Computed values

HSE06 run on monoclinic ZrO2 in P21/c, As on O's site, charge +2, spin 1/2, on the O site with 3 Zr at a mean 2.09 Å, about C1 symmetry, nucleus: O with 4 Zr at 2.14 to 2.31 Å, 2.81 Å from the atom with the most spin (remark: this charge is never the stable one) finished: principal ¹⁷O hyperfine value (smallest in size) = -11.9 MHz, principal ¹⁷O hyperfine value (middle in size) = -12.0 MHz, principal ¹⁷O hyperfine value (largest in size) = -30.3 MHz, core-polarization part of the isotropic ¹⁷O hyperfine coupling = 4.76 MHz
scalar-relativistic r²SCAN run on an isolated pair of neutral Sr and In atoms, lowest electronic state found, spin-unrestricted finished: net number of unpaired spins (1.3 Å apart) = 1, net number of unpaired spins (1.4 Å apart) = 1, net number of unpaired spins (1.5 Å apart) = 1, net number of unpaired spins (1.6 Å apart) = 3, net number of unpaired spins (1.8 Å apart) = 3, net number of unpaired spins (2 Å apart) = 3